Calculated properties

With HSE06 hybrid DFT, we obtain for Zr substituting for Ti in MoSi2-type Ti2Pd (I4/mmm) (1 in 18) a substitutional energy of 0.21 eV. Calculations on substitutional O on the N site (site 5 of 5) in HfZr3NbN5 (hafnium zirconium niobium nitride) (No. 8) (site fraction 1/15) with MACE-MPA-0 (machine-learned potential) yield a substitutional energy of -1.55 eV. With rMS-RPBEl, we obtain for Li substituting for K in KNaNb2O6 (Pm) (1 in 4) (remark: doubtful: it includes the strain energy of another functional's geometry) a substitutional energy of -0.13 eV. Calculations on substitutional Sn on the Sb site (site 4 of 7) in ordered In0.625Al0.375P0.125Sb0.875 (No. 6) (site fraction 1/14) with mBEEF (remark: doubtful: it includes the strain energy of another functional's geometry) yield a substitutional energy of 1.00 eV. With HSE06 hybrid DFT, we obtain for substitutional Se on the O site (site 3 of 6) in delta′-SrSiO3 (No. 14) (site fraction 1/24) a substitutional energy of 4.96 eV. With r2SCAN meta-GGA, we obtain for substitutional Be on the Mg site in rocksaline MgMoN2 (site fraction 1/8) a substitutional energy of 1.54 eV. With DFT-LDA, we obtain for substitutional Bi on the Se site (next to 3 Zr) in ordered Hf0.5Zr0.5SSe (No. 10) (site fraction 1/8) (remark: doubtful: it includes the strain energy of another functional's geometry) a substitutional energy of 2.41 eV. Calculations on substitutional Ni on the Cu site in V3Cu2 intermetallic (No. 139) (site fraction 1/10) with BEEF-vdW yield a substitutional energy of -0.48 eV. Calculations on Zr substituting for Y (13-fold site) in MgY2 (P4/mmm) (1 in 16) with optPBE-vdW yield a substitutional energy of 0.48 eV. Calculations on S substituting for Te (site 1 of 2) in mitrofanovite Pt3Te4 (R-3m) (1 in 16) with HSE06 hybrid DFT (remark: doubtful: it includes the strain energy of another functional's geometry) yield a substitutional energy of 0.51 eV. With DFT (PBEsol), we obtain for substitutional Cd on the Zn site (site 3 of 5) in Ba2AgZn7 intermetallic (No. 115) (site fraction 1/28) a substitutional energy of -0.06 eV. With HSE06 hybrid DFT, we obtain for Sn substituting for As (site 1 of 2) in In3Ga3P4As2 (P1) (1 in 6) a substitutional energy of 2.27 eV. Calculations on substitutional Mo on the Mn site in Y2MnPt3Si4 (yttrium manganese platinum silicide) (No. 115) (site fraction 1/4) with r2SCAN meta-GGA (remark: doubtful: the cells may be in different spin or electronic states, so their differences needn't come from the stated change) yield a substitutional energy of -2.54 eV. Calculations on substitutional N on the O site (6-fold site) in Ca6TaO8 (calcium tantalum oxide) (No. 139) (site fraction 1/16) with SevenNet-0 (machine-learned potential) yield a substitutional energy of 2.24 eV. Calculations on Ga substituting for As (4-fold site) in LaCoNiAs2 (Cmme) (1 in 12) with DFT (PBEsol) yield a substitutional energy of 0.84 eV. With SevenNet-0 (machine-learned potential), we obtain for substitutional Zr on the Gd site in anti-Th3P4-type Gd4Sb3 (site fraction 1/16) a substitutional energy of 0.99 eV.